Computed values

- LiVCoAl in F-43m, -1.2% biaxial strain in the (001) plane: DFT (PBEsol) volume 11 Å³/atom